First-principles data

L12 Cu₃Au, with the lattice vectors of PdCu₃
functional: GGA-PBE
mean distance to the nearest neighbour: 2.632 Å
mean distance from the Au site to its 12 nearest neighbours: 2.632 Å

tetradymite-type Sb₂SeTe₂ (space group R3̄m), shear strain of +2.25% between the [112̄0] and [0001] directions
functional: PBE+D3(BJ)
mean distance to the nearest neighbour: 2.979 Å
shortest distance from Te to its first shell of neighbours: 2.978 Å
longest distance from Te to its first shell of neighbours: 2.990 Å

TiMoTe4, sheet, on the lattice of WMoTe4
functional: GGA-PBEsol
mean distance to the nearest neighbour: 2.716 Å
height between the outermost atoms: 3.775 Å
mean distance from the Ti site to its 6 nearest neighbours: 2.746 Å

FeAlNi₂ (space group P4/mmm), uniaxial strain ∥ [001]: +3%, transverse dimensions constant
functional: GGA-PBE
mean distance to the nearest neighbour: 2.529 Å
shortest distance from Fe to its first shell of neighbours: 2.560 Å
longest distance from Fe to its first shell of neighbours: 2.676 Å